Simulation summary

dielectric-dependent r2SCAN hybrid on r2SCAN geometries predicts that tungsten interstitial at the 90° Shockley partial in elemental silicon (Si) in #227 (Burgers vector 1/6⟨112⟩, line along ⟨110⟩, glide plane (111), core structure: glide set, with the double-period reconstruction, one defect per 15.4 Å of line) (remark: the same calculation in r2SCAN missed its lab check) has a binding energy to the dislocation in charge state 0 (positive = attractive) of 0.47 eV.